Task: estimate the HSE06 on r2SCAN geometries result for an O atom (bonded to 2 In, 1 Ga and 1 Zn; 3.45 Å from the defect) at interstitial H (charge -1; as H on metal; nearest metals Zn at 1.7 Å, Zn at 1.8 Å, In at 3.1 Å, In at 3.4 Å and Zn at 3.7 Å) in reduced-density amorphous InGaZnO<sub>4</sub> (ρ = 5.24 g cm⁻³) (remark: such values missed their lab check; a learned potential made the glass; the structure isn't a minimum in HSE06; usually not the lowest form at this charge; includes a lasting rearrangement of the glass).
Answer: C_Q(¹⁷O) -2.89 MHz

Task: estimate the a collision-limit estimate on CCSD(T)//PBE0-D3(BJ) result for the gas-phase reaction TiCl2(NMe2)2 → TiCl(NMe2)2 + Cl (remark: not checked against measurements).
Answer: upper limit of log10 k∞ (k∞ in s⁻¹) at 200 °C -32.4, upper limit of log10 k∞ (k∞ in s⁻¹) at 300 °C -23.8 and upper limit of log10 k∞ (k∞ in s⁻¹) at 400 °C -17.7

Task: estimate the transition-state theory on optB88-vdW//r2SCAN+rVV10 result for the reaction Ru(tmm)(CO)3 → Ru(tmm)(CO)2* + CO (Ru(tmm)(CO)3 = tricarbonyl(trimethylenemethane)ruthenium) at a full inhibitor layer of butanoic acid (bound by nPrCOOH + OH* → C4H7O2* + H2O; 3.4 per nm²) on amorphous SiO2 with 4.1 OH per nm² (1.45 nm² cell, gas at 10 Pa) (remark: not checked against measurements; an unconfirmed saddle; one patch of a glass that a learned potential made; the slab has a lower form; with estimated vibrations).
Answer: Arrhenius activation energy for reaction from the adsorbed state (250 °C) 1.88 eV, common logarithm of the forward reaction rate coefficient (per second, from the adsorbed state) at 250 °C -6.2, log10 of the reverse rate constant in s⁻¹ at 250 °C 11.5 and log10 γ (γ = reaction probability per collision) at 250 °C -16.1

Task: estimate the r2SCAN+rVV10 result for one NH3 molecule in amorphous SiBCN with 8% H (modelled as Si28B24N54C8H10) (at one cell's bottleneck, in a ring of 4 Si, 5 B and 9 N atoms, centred 1.65 Å from the nearest atom of the undisturbed glass, closest contact N to H 1.84 Å, at the transition state) (remark: the glass is a bond-switching model; for the intact gas, which may also react with the glass; a lower path may be missing).
Answer: highest harmonic frequency of the guest (host atoms fixed) 3610 cm^-1, rigid-host harmonic frequency ω of guest mode 2 (in descending order of frequency) 3520 cm^-1, rigid-host harmonic frequency ω of guest mode 3 (in descending order of frequency) 3420 cm^-1, 4th highest harmonic normal-mode frequency of the gas species with the glass network fixed 1640 cm^-1, 5th highest harmonic normal-mode frequency of the gas species with the glass network fixed 1620 cm^-1 and 6th highest harmonic normal-mode frequency of the gas species with the glass network fixed 1060 cm^-1

Task: estimate the r2SCAN-D4//ωB97X-D3(BJ) result for gaseous CoCl (name: cobalt monochloride) (remark: not checked against measurements).
Answer: IP_ad 8.70 eV, vertical electron affinity (VEA) 1.54 eV, adiabatic EA 1.57 eV and VDE of the anion 1.84 eV

Task: estimate the PBEsol on r2SCAN geometries result for interstitial O (2.4 Å into the electrode from the electrode's outer plane; nearest its centre are O at 0.0 Å, Ti at 2.1 Å and Ti at 2.2 Å) in a stack of TiN(001)/m-ZrO<sub>2</sub>(010)/TiN(001) stack with 5.5 extra O atoms per nm² (remark: atoms' shifts narrowly missed their lab check; one small model of the interface; includes a wider rearrangement of the stack; atoms move off their sites).
Answer: defect-induced N 1s XPS binding energy shift in the initial-state approximation for the one atom of the higher-valued of 2 types located 3.0 Å from the center of the defect -0.03 eV, initial-state contribution to the defect-induced Ti 2p binding-energy shift of an atom 3.1 Å from the defect's center -0.44 eV, initial-state ΔBE(N 1s) due to the defect (single atom, lower ΔBE of 2 site types 3.1 Å from defect center) -0.14 eV and defect-induced N 1s XPS binding energy shift in the initial-state approximation for the one atom of the higher-valued of 2 types located 3.1 Å from the center of the defect 0.12 eV

Q: What does optB88-vdW//r2SCAN+rVV10 give for the reaction O-H* + SiMe3(NMe2) → O-SiMe3* + HNMe2 (SiMe3(NMe2) = (dimethylamino)trimethylsilane) on a-HfO<sub>2</sub> with an OH site density of 6.7 sites/nm² (1.19 nm² of surface per supercell) (remark: not checked against measurements; one patch of a glass that a learned potential made; other bonds change too)?
A: The ΔE, separated reactants → separated products is -0.53 eV and the ΔE<sub>des</sub> (gaseous product) is 0.68 eV.

Task: estimate the r2SCAN+rVV10 result for the reaction NH2* + triazole → C2H2N3* + NH3 (triazole = 1,2,4-triazole) on amorphous Si<sub>3</sub>N<sub>4</sub> surface with 4.3 NH<sub>2</sub> nm⁻² and 4.3 NH nm⁻² (1.16 nm² of surface per supercell) (remark: its edge-sharing tetrahedra may be unusually reactive; one patch of a glass that a learned potential made; the slab has a lower form).
Answer: Si–N bond length of the newly formed bond in the product 1.78 Å

Task: estimate the RPBE//r2SCAN+rVV10 result for the reaction HfCpCl3 → C5H4Cl3Hf* + H* (by C-H scission; HfCpCl3 = trichloro(cyclopentadienyl)hafnium) on bare W(110) (1.13 nm² cell) (remark: r2SCAN+rVV10 missed its lab check on barriers; a lower path may exist; the adsorbed molecule has a nearly broken bond).
Answer: reaction barrier from the adsorbed state 0.78 eV

Task: estimate the HSE06 on r2SCAN geometries result for an In atom (neighbours O at 2.04, 2.11, 2.12, 2.15 and 2.26 Å; nearest metal Ga at 2.93 Å; 4.78 Å from the defect) at an O vacancy (charge +1; the missing O was bonded to 2 In and 1 Zn; nearest metals In at 2.1 Å, In at 2.3 Å, Zn at 2.3 Å, In at 3.0 Å and In at 3.2 Å) in a-In–Ga–Zn–O with cation ratio In:Ga:Zn = 2:1:3 (remark: a learned potential made the glass; this form is never the stable one in HSE06).
Answer: local s spin magnetization inside the PAW sphere 0.005 electrons, p-projected spin density integrated over the atomic PAW sphere 0.003 electrons and spin-up minus spin-down d occupation in the atom's PAW sphere 0.000 electrons

Task: estimate the PBE0-D3(BJ) result for the gas-phase reaction FeCl2 → FeCl + Cl.
Answer: Fe-Cl bond length to the leaving ligand in the reactant 2.129 Å, total Mayer-Wiberg bond order to the leaving ligand 0.65, k<sub>rel</sub> (relaxed force constant) of the bond undergoing dissociation 245 N/m, atoms-in-molecules (AIM) charge on the leaving ligand in the reactant -0.63 e and electronic dissociation energy to unrelaxed fragments 476 kJ/mol

Task: estimate the LAK on r2SCAN geometries result for a Zn atom (bonded to 4 O; 3.46 Å from the defect) at an O vacancy holding one H (charge -1; as H on metal; the missing O was bonded to 1 In, 1 Ga and 2 Zn; nearest metals Ga at 1.9 Å, Zn at 2.0 Å, Zn at 2.3 Å, In at 2.9 Å and Zn at 3.5 Å) in amorphous In-Ga-Zn oxide (In:Ga:Zn = 1:3:6) (remark: such values missed their lab check; a learned potential made the glass; it may ionize in a larger cell; metals trap two of the electrons, and in HSE06 such forms are almost never as stable as charge +1).
Answer: ⁶⁷Zn quadrupolar coupling constant C_Q 20.1 MHz

Task: estimate the RPBE//r2SCAN+rVV10 result for the reaction BH3(g) → BH2* + H* (dissociative adsorption; BH2 goes to the Ge atom and H to the Si atom) at the two atoms of one dimer (bare Si and bare Ge) on hydrogen-passivated (2×1) reconstruction of the silicon (001) surface, outside the reaction site (slab model with a 2.36 nm² lateral cell) (remark: r2SCAN+rVV10 missed its lab check on barriers).
Answer: energy barrier measured from the adsorbed state 0.08 eV and transition-state energy relative to the separated reactants -1.33 eV

Task: estimate the r²SCAN result for Ru<sub>N</sub> in tetragonal Nb<sub>4</sub>N<sub>3</sub> (I4/mmm) (most stable of the symmetry-inequivalent sites).
Answer: partial charge on ruthenium from Bader analysis -1.56 e, μ(Ru) 0.0 Bohr magnetons, relaxation volume ΔV<sub>rel</sub> 16.4 Å³ and d<sub>min</sub>(Ru-Nb) 2.39 Å

Task: estimate the r²SCAN result for interstitial C next to interstitial H in C (Fd-3m) (charge -1, Cs symmetry, local vibrational mode: the 6th highest of 7 found about its light atoms, an asymmetric C-C-C stretch).
Answer: harmonic wavenumber ν̃ 1482 cm^-1 and ω<sub>harm</sub> (¹²C → ¹³C at the defect's C) 1453 cm^-1

Task: estimate the PBEsol ΔSCF on r2SCAN geometries result for the H<sub>i</sub>–Al<sub>Zr</sub> center in monoclinic ordered Hf<sub>0.5</sub>Zr<sub>0.5</sub>O<sub>2</sub> (Pc) (polar orthorhombic phase, Hf and Zr in alternate (001) planes, charge -2, atom: Al with 6 O at 1.91 to 2.07 Å, part of the defect) (remark: such values missed their lab check, which had only other elements).
Answer: Al 2p XPS chemical shift vs. Al on the Hf site (q = -1) -0.09 eV